Sr2V3O8 in No. 12; r2SCAN+U; density: 4.46 g/cm³; energy above competing phases: 71 meV/atom
Ag4HfTe4 in No. 121; r2SCAN+rVV10; density: 6.97 g/cm³; energy above competing phases: 60 meV/atom; cohesive energy: 3.59 eV/atom
NaLiMgS2 in P3m1; DFT (r2SCAN); density: 2.01 g/cm³; energy above competing phases: -13 meV/atom
Ba6ZrO8 in Fm-3m; DFT (r2SCAN); density: 5.54 g/cm³; energy above competing phases: 57 meV/atom; cohesive energy: 5.70 eV/atom
Au2SnF8 in No. 2; r2SCAN+rVV10; density: 7.05 g/cm³; energy above competing phases: 23 meV/atom; cohesive energy: 3.41 eV/atom
LiSc3O4 in No. 139; DFT (r2SCAN); density: 4.13 g/cm³; energy above competing phases: 32 meV/atom; cohesive energy: 6.33 eV/atom; states at Fermi level: 0.28 per eV per atom
Suzuki-type Na6MgBr8; DFT (r2SCAN); density: 3.22 g/cm³; energy above competing phases: 0 meV/atom; cohesive energy: 3.04 eV/atom
alpha-gallium germanium telluride; r2SCAN+D4; density: 5.37 g/cm³; energy above competing phases: -3 meV/atom; vs observed: density = 5.3 g/cm³ (rhombohedral, directly measured, below X-ray density)
LiNi3O4 in No. 12; r2SCAN+U; density: 5.81 g/cm³; energy above competing phases: 7 meV/atom
Ag3Pb2Cl7 in No. 36; r2SCAN+rVV10; density: 5.59 g/cm³; energy above competing phases: 43 meV/atom; cohesive energy: 3.10 eV/atom
Y3ThAs4 in No. 65; DFT (r2SCAN); density: 6.54 g/cm³; energy above competing phases: 1 meV/atom; cohesive energy: 5.50 eV/atom; states at Fermi level: 0.22 per eV per atom
La2Zn15Al2 in No. 166; DFT (r2SCAN); density: 6.99 g/cm³; energy above competing phases: 14 meV/atom; cohesive energy: 2.25 eV/atom; states at Fermi level: 0.20 per eV per atom